Simulation summary

Compound, Symmetry, Method, Remark, Energy of mixing from Ag2CdGeS4 and Ag2CdGeSe4 in the I-42m structure [meV/atom]
CdAg₂GeSe₂S₂, "C2, no. 5", HSE06, doubtful: it includes the strain energy of another functional's geometry, 2.345